Task: estimate the DFT-PBEsol result for La₂STeH₂ (P3̄m1).
Answer: volume 19.5 Å³ per atom

Q: What does r²SCAN+D3(BJ) give for Mo₃WS₄Se₂Te₂ (P3m1) (remark: without LO-TO splitting)?
A: The top optical phonon is 452 cm⁻¹.

Q: What does DFT-PBEsol give for yttrium scandate (YScO₃) (P2₁/m)?
A: The lowest optical phonon at the zone centre (negative if imaginary) is 134.8 cm⁻¹.

Q: What does DFT-HSE06 give for Y2Ir2Cu (Immm) (-3% uniaxial strain along [010]) (remark: without LO-TO splitting)?
A: The top optical phonon is 206 cm⁻¹.

Q: What does DFT-r2SCAN give for AlCuCsF₆ (C2)?
A: The volume is 16.8 Å³ per atom.

Task: estimate the DFT-r2SCAN result for Mg4ZnCu3 (P4/mmm).
Answer: volume 15.7 Å³ per atom

Task: estimate the SevenNet-l3i5 (machine-learned potential) result for InPS3 (Immm).
Answer: volume 26.7 Å³ per atom

Q: What does r²SCAN+rVV10 give for TlK2InCl4 (P2/m)?
A: The theoretical band gap is 3.34 eV.

Task: estimate the DFT-PBEsol result for lithium orthotantalate (Li₃TaO₄) (I4̄2m).
Answer: lowest optical phonon at the zone centre (negative if imaginary) 241.2 cm⁻¹, mean electronic relative permittivity 3.128, long-wavelength refractive index (mean over directions) 1.769 and birefringence (extraordinary less ordinary index) -0.014

Q: What does DFT-PBEsol give for InB₄PSb₄ (I4̄) (remark: doubtful)?
A: The mean electronic relative permittivity is 15.47 and the long-wavelength refractive index (mean over directions) is 3.933.

Task: estimate the PET-OMAD-S (machine-learned potential) result for Cu₂Hg₂CdTe₅ (R3m).
Answer: bulk modulus 46 GPa

Task: estimate the DFT-HSE06 result for CuGeBi (F4̄3m).
Answer: lowest optical phonon at the zone centre (negative if imaginary) 33.19 cm⁻¹

Task: estimate the DFT-r2SCAN result for ZrY₂C₃ (C2/m).
Answer: lattice constant a 6.033 Å, lattice constant b 3.489 Å, lattice constant c 8.657 Å, density 5.560 g/cm³, mean distance to the nearest neighbour 2.439 Å and mean distance from C to its 6 nearest neighbours 2.479 Å

Task: estimate the MACE-MPA-0+D3(BJ) (machine-learned potential) result for VZn₂AcN₄ (I4̄2m).
Answer: elastic constant C44 57.95 GPa, Poisson's ratio (Hill average) 0.326, longitudinal speed of sound in a polycrystal 5.377 km/s, transverse speed of sound in a polycrystal 2.732 km/s and elastic Debye temperature 388.5 K

Task: estimate the rVV10 result for YTeBr (Pmmn) ((001) biaxial strain, ε = -1%).
Answer: volume 34.5 Å³ per atom

Task: estimate the HISS result for ZnNi₂Sc₃ (P4/mmm).
Answer: volume 16.6 Å³ per atom

Task: estimate the DFT (LDA) result for WGeSi (P4/mmm).
Answer: theoretical band gap 0.00 eV

Task: estimate the DFT-PBEsol result for FeSc₃O (Pm3̄m) ((111) biaxial strain, ε = -0.5%) (remark: without LO-TO splitting).
Answer: top optical phonon 503 cm⁻¹

Q: What does DFT-PBEsol give for alpha′-gallium(III) sulfide (Cc) ((001) biaxial strain, ε = -1.2%)?
A: The energy relative to the unstrained cell is 1.422 meV/atom and the mean in-plane stress, positive in tension is -0.935 GPa.

Task: estimate the HSE03 result for La4In2O (I4/mmm) (remark: without LO-TO splitting).
Answer: top optical phonon 331 cm⁻¹

Task: estimate the Hartree-Fock result for K₅RbP₂ (P3m1) ((0001) biaxial strain, ε = -0.75%).
Answer: volume 39.2 Å³ per atom

Task: estimate the DFT-r2SCAN result for NbTaC (Cm).
Answer: energy of formation -0.64 eV per atom

Q: What does PET-OMAD-S (machine-learned potential) give for RhAsSe (P2₁3)?
A: The volume is 17.3 Å³ per atom.

Task: estimate the r²SCAN+D3(BJ) result for Sr₃GeO (Imma).
Answer: mean electron mass 0.14 electron masses

Task: estimate the HISS result for Rh2FeGa (P4/mmm).
Answer: density of states within about 0.4 eV of the Fermi level 0.209 states/eV per atom, spin polarisation near the Fermi level 4.74 % and largest spin moment on one atom 3.680 μB

Q: What does r²SCAN+D3(BJ) give for silicon phosphide (SiP) (P3̄m1) (+1% (0001) biaxial strain, out-of-plane dimension fixed)?
A: The mean distance to the nearest neighbour is 2.268 Å, the shortest distance from P to its first shell of neighbours is 2.268 Å and the longest distance from P to its first shell of neighbours is 2.268 Å.

Q: What does DFT-PBEsol give for PbAgSeI (R3m) (remark: doubtful)?
A: The hole mass (harmonic mean over directions) is 0.360 m_e.

Q: What does DFT-r2SCAN give for Cs5CuAs2 (R-3m)?
A: The volume is 39.1 Å³ per atom.

Task: estimate the DFT-PBEsol result for RhTi₆Te₂ (P6̄2m).
Answer: bulk modulus 136 GPa

Task: estimate the DFT-PBEsol result for Al₂Ag₂Mg (C2/m) ((001) biaxial strain, ε = +3.6%).
Answer: lowest optical phonon at the zone centre (negative if imaginary) 67.92 cm⁻¹

Q: What does DD-r²SCANH give for Be3ZnSe4 (P-43m)?
A: The theoretical band gap is 4.00 eV.

Task: estimate the DFT-PBEsol result for AgYSi (P6₃mc).
Answer: resistivity times mean free path, ρλ (in the basal plane) 52.75 10⁻¹⁶ Ω m², resistivity times mean free path, ρλ (along c) 110.1 10⁻¹⁶ Ω m², Poisson's ratio (Hill average) 0.257, longitudinal speed of sound in a polycrystal 5.241 km/s, transverse speed of sound in a polycrystal 2.997 km/s and elastic Debye temperature 366.7 K